formula; system; theory; remark; result
the reaction SiH3Cl* → SiH2Cl* + H* on Ni/Si-terminated NiSi(111) precovered with 1.9 (EtCp) per nm²; 1.54 nm² cell; RPBE//rev-vdW-DF2; no saddle, as the path falls straight to the products; "energy of the proposed path's top above the separately adsorbed products 1.39 eV; energy of the proposed path's top relative to the gas-phase reactant 0.32 eV"
the reaction Si2H6* → 2 SiH3* on Mo(110) precovered with 7.1 F per nm²; 1.12 nm² cell; RPBE//rev-vdW-DF2; "the layer rearranges into a higher form than its reference, and a lower one may exist; an adsorbed state may be short-lived; no saddle, and the path may rise further; the top lies below the separated reactants or products"; energy of the proposed path's top above the separately adsorbed products -0.14 eV
O₂(a) → 2 O(a) over Rh(211) predosed with O to 7.5 atoms/nm²; surface cell area 1.07 nm²; optB88-vdW//rev-vdW-DF2; "the same calculation in rev-vdW-DF2 missed its lab check on clean surfaces' barriers; the layer rearranges into a higher form than its reference, and a lower one may exist; no saddle, as the path falls straight to the products"; energy of the proposed path's top above the separately adsorbed products 1.43 eV
elementary step BH₃* → BH₂* + H* on B-covered Ir(211) with 3.7 preadsorbed B atoms per nm²; surface cell area 1.09 nm²; r2SCAN+rVV10//rev-vdW-DF2; "the same calculation in rev-vdW-DF2 missed its lab check on clean surfaces' barriers; an adsorbed state may be short-lived; no saddle was found on the path; the top lies below the separated reactants or products"; energy of the proposed path's top above the separately adsorbed products -0.20 eV
dissociation of adsorbed SiH₃CH₃ into adsorbed SiH₂CH₃ and H on the Cl-covered, Si-terminated NbSi₂(101̄2) surface (9.1 Cl nm⁻²); surface cell area 1.53 nm²; optB88-vdW//rev-vdW-DF2; "the same calculation in rev-vdW-DF2 missed its lab check on clean surfaces' barriers; the surface itself rearranges; the layer rearranges into a higher form than its reference, and a lower one may exist; the layer rearranges into a lower form than its reference; the layer has a lower arrangement that the search missed; the search may have missed a lower arrangement of the layer; may include a further rebuilding of the surface; the barrier may be far too high, as the top wasn't joined to the reactant; getting through the layer probably has a higher barrier; no saddle, as the path falls straight to the products"; energy of the proposed path's top above the separately adsorbed products 0.56 eV
surface reaction O₃_ads → O₂_ads + O_ads on Ru(0001) with 2.0 × 10¹⁴ cm⁻² of preadsorbed CH₂CHCHCH₂; surface cell area 1.02 nm²; r2SCAN+rVV10//rev-vdW-DF2; "the same calculation in rev-vdW-DF2 missed its lab check on clean surfaces' barriers; an adsorbed state may be short-lived; no saddle, as the path falls straight to the products; a reactant or product has no intact minimum; further bonds break past the saddle"; energy of the proposed path's top above the separately adsorbed products 3.07 eV